At the DFT-r2SCAN level, Mg2 Na1 in Cmcm shows a density of states within about 0.4 eV of the Fermi level of 0.422 states/eV per atom and an energy of mixing from Na and Mg in the P63/mmc structure of 100.7 meV/atom.
According to DFT-PBEsol, Hf3 Ni4 Sn4 Zr1 in P-43m has a formation energy of -0.71 eV/atom.